DFT results

ordered Hf0.5Ti0.5Si2 in F222 was studied in GGA-PBEsol, where its electronic DOS in a window of about ±0.2 eV centered on the Fermi energy equals 0.345 states/eV per atom.